Calculations on the Ti-Ir-Al compound Ti2IrAl3 [P63/mmc] with r2SCAN yield a spectral width of the indefinite-permittivity range of 0.00 eV and an interband ε2 averaged over 800–2500 nm of 37.
Calculations on Au4InBi2Sb (gold indium bismuth antimonide) [I4/mmm] with r2SCAN+rVV10 yield a spectral width of the indefinite-permittivity range of 0.00 eV and an interband ε2 averaged over 800–2500 nm of 57.
With r2SCAN, we obtain for the Mn-Zn-Ga compound MnZn2Ga [P4/mmm] a spectral width of the indefinite-permittivity range of 0.00 eV and an interband ε2 averaged over 800–2500 nm of 24.
With r2SCAN, we obtain for the La-Mg-Sn compound LaMg6Sn6 [Immm] a spectral width of the indefinite-permittivity range of 0.00 eV and an interband ε2 averaged over 800–2500 nm of 45.
Calculations on the La-Sc-Ag compound LaSc3Ag4 [P4/mmm] with r2SCAN yield a spectral width of the indefinite-permittivity range of 0.00 eV and an interband ε2 averaged over 800–2500 nm of 30.
Calculations on the Sr-Ag-Ga compound Sr2AgGa3 [Fmmm] with r2SCAN yield a spectral width of the indefinite-permittivity range of 0.00 eV and an interband ε2 averaged over 800–2500 nm of 36.
Calculations on SrMgCu2Zn [Imm2] with r2SCAN yield a spectral width of the indefinite-permittivity range of 0.00 eV and an interband ε2 averaged over 800–2500 nm of 40.
Calculations on NdZn3 [Pnma] with r2SCAN yield a spectral width of the indefinite-permittivity range of 0.00 eV and an interband ε2 averaged over 800–2500 nm of 40.
Calculations on Ca6Ga5 [Immm] with r2SCAN yield a spectral width of the indefinite-permittivity range of 0.00 eV and an interband ε2 averaged over 800–2500 nm of 41.
Calculations on La4RuCu [C2/c] with r2SCAN yield a spectral width of the indefinite-permittivity range of 0.00 eV and an interband ε2 averaged over 800–2500 nm of 51.
Calculations on the Y-Ni-Ga compound YNiGa2 [Cmmm] with r2SCAN yield a spectral width of the indefinite-permittivity range of 0.00 eV and an interband ε2 averaged over 800–2500 nm of 25.
Calculations on the Sr-Ag-Zn compound Sr2Ag9Zn6 [P6/mmm] with r2SCAN yield a spectral width of the indefinite-permittivity range of 0.00 eV and an interband ε2 averaged over 800–2500 nm of 34.
With r2SCAN, we obtain for Sc6MoSb2 (scandium molybdenum antimonide) [P-62m] a spectral width of the indefinite-permittivity range of 0.00 eV and an interband ε2 averaged over 800–2500 nm of 30.
Calculations on the Sc-Mg-Au compound Sc5Mg4Au [P4/mmm] with r2SCAN yield a spectral width of the indefinite-permittivity range of 0.00 eV and an interband ε2 averaged over 800–2500 nm of 23.
Calculations on Sc2AsO2 [I4/mmm] with r2SCAN yield a spectral width of the indefinite-permittivity range of 1.84 eV and an interband ε2 averaged over 800–2500 nm of 0.92.
Calculations on Y2Cu3In [Fmmm] with r2SCAN yield a spectral width of the indefinite-permittivity range of 0.00 eV and an interband ε2 averaged over 800–2500 nm of 36.
Calculations on the Sr-Cu-Al compound SrCu2Al2 [P4/nmm] with r2SCAN yield a spectral width of the indefinite-permittivity range of 0.00 eV and an interband ε2 averaged over 800–2500 nm of 33.
Calculations on the Ca-Ga-Bi compound CaGaBi2 [P4/nmm] with r2SCAN+rVV10 yield a spectral width of the indefinite-permittivity range of 0.29 eV and an interband ε2 averaged over 800–2500 nm of 21.
With r2SCAN, we obtain for the Hf-Sn compound Hf3Sn [P63/mmc] a spectral width of the indefinite-permittivity range of 0.00 eV and an interband ε2 averaged over 800–2500 nm of 42.
With r2SCAN, we obtain for Pd3Pt4Zn2 [C2/m] a spectral width of the indefinite-permittivity range of 0.00 eV and an interband ε2 averaged over 800–2500 nm of 51.
Calculations on the Zr-Pt-Zn compound Zr2Pt2Zn3 [C2/m] with r2SCAN yield a spectral width of the indefinite-permittivity range of 0.00 eV and an interband ε2 averaged over 800–2500 nm of 29.
With r2SCAN, we obtain for the Rh-Al compound RhAl8 [I4/mmm] a spectral width of the indefinite-permittivity range of 0.00 eV and an interband ε2 averaged over 800–2500 nm of 69.
Calculations on the Pr-Au-Al compound PrAuAl [Pnma] with r2SCAN yield a spectral width of the indefinite-permittivity range of 0.00 eV and an interband ε2 averaged over 800–2500 nm of 35.
Calculations on YNiAl3 [Pnma] with r2SCAN yield a spectral width of the indefinite-permittivity range of 0.00 eV and an interband ε2 averaged over 800–2500 nm of 33.